Calculated properties

1. amorphous SiO2 with 4.1 OH per nm², reaction O-H* + MoO2Cl2 → O-MoO2Cl* + HCl at a full inhibitor layer of 2,2,6,6-tetramethyl-3,5-heptanedione (enol) (bound by Hthd + OH* → C11H19O2* + H2O; 1.4 per nm²), less one molecule per cell,, 1.45 nm² cell, gas at 10 Pa: transition-state theory on optB88-vdW//r2SCAN+rVV10 (remark: not checked against measurements; one patch of a glass that a learned potential made; the slab has a lower form; with estimated vibrations) log10 of the net turnover frequency in s⁻¹ at 250 °C, neglecting competing reactions 3.3, log10 of the net turnover frequency in s⁻¹ at 400 °C, neglecting competing reactions 2.4, log10 of the net turnover frequency in s⁻¹ at 550 °C, neglecting competing reactions 1.9
2. amorphous Al2O3 film surface with an areal OH density of 7.2/nm², reaction SiMe3Cl → SiMe3* + Cl* (SiMe3Cl = chlorotrimethylsilane), 1.11 nm² periodic slab, gas held at 10 Pa: transition-state theory on optB88-vdW//r2SCAN+rVV10 (remark: r2SCAN+rVV10 missed its lab check on sticking probabilities; one patch of a glass that a learned potential made; the product can fall back, so it assumes a further step that takes 1 s; the slab has a lower form; with estimated vibrations) log10 of the net turnover frequency in s⁻¹ at 150 °C, neglecting competing reactions -9.4, log10 of the net turnover frequency in s⁻¹ at 250 °C, neglecting competing reactions -10.4, log10 of the net turnover frequency in s⁻¹ at 350 °C, neglecting competing reactions -11.1, log10 of the net turnover frequency in s⁻¹ at 450 °C, neglecting competing reactions -11.5